At the r²SCAN+rVV10 level, MnCuZn6 in P4/mmm (+2% biaxial strain in the (001) plane) shows an average volume per atom of 13.5 A^3/atom.
According to DFT (PBEsol), ZnSiN2 in R3m has a hole conductivity effective mass (directional harmonic mean) of 0.563 m_0, an isotropic shear modulus μ (Hill approximation) of 93.26 GPa, a polycrystalline Young's modulus (Hill) of 239.6 GPa, an elastic constant C11 of 336.3 GPa and an elastic constant C12 of 121.8 GPa.
At the DFT (PBEsol) level, Ca3SbIBr2 in P4/mmm shows a hole conductivity effective mass (directional harmonic mean) of 0.285 m_0, an isotropic shear modulus μ (Hill approximation) of 19.86 GPa, a polycrystalline Young's modulus (Hill) of 49.36 GPa, an elastic constant C11 of 74.92 GPa and an elastic constant C12 of 8.37 GPa.
At the DFT (PBEsol) level, HfMo3N4 in I4/mmm, tetragonal shows a wavenumber of the lowest-lying optical phonon at the Brillouin zone centre (negative if imaginary) of -304.7 cm⁻¹.
At the DFT (LDA) level, Ga2AsP in Cm, monoclinic (remark: doubtful: it includes the strain energy of another functional's geometry) shows a mixing energy relative to GaAs and GaP in the P63mc structure of 7.850 meV atom⁻¹.
At the TASK level, Ba2SrO3 in Immm, orthorhombic shows an average electron effective mass of 0.52 m_0.
At the DFT (PBEsol) level, SrCdO2 in R-3m, rhombohedral shows a static ε_r of 17.8.
At the DFT (r2SCAN) level, beta-magnesium silver antimonide in P4/nmm, tetragonal shows a wavenumber of the lowest-lying optical phonon at the Brillouin zone centre (negative if imaginary) of 40.30 cm⁻¹.
According to vdW-DF-cx, CdHgZn2S4 in P-42m, tetragonal (+5.4% shear strain between [110] and [001]) has an E_strained − E_unstrained of 5.881 meV atom⁻¹ and a shearing stress (τ) of 1.528 GPa.
According to rVV10, In2SnF4 in I4/mmm, tetragonal (on the lattice of In2PbF4) has a wavenumber of the lowest-lying optical phonon at the Brillouin zone centre (negative if imaginary) of 31.62 cm⁻¹.
According to HISS, Ga4BP5 in I-4, tetragonal has a calculated bandgap energy of 2.41 eV.
According to DFT (PBEsol), Cu2As in Fm-3m, cubic has a bulk resistivity at room temperature of 11.9 μΩ cm.
According to HSE06+D3, ScSCl in Pmmn, orthorhombic has an average volume per atom of 23.7 A^3/atom.
At the hybrid DFT (HSE06) level, Rb4AlGa3Si2Ge2 in Imm2, orthorhombic shows an average volume per atom of 30.2 A^3/atom.
At the PET-OMAD-S (machine-learned potential) level, Zr4Ti4SiGe3 in I4mm, tetragonal shows a B_0 of 119 GPa.
According to DFT (PBEsol), CaMnSi2O6 in R-3 has an enthalpy of formation of -2.35 eV/atom. Experimentally, CaMnSi2O6 (clinopyroxene, C2/c) has a formation enthalpy of -2947.2 kJ/mol (298 K).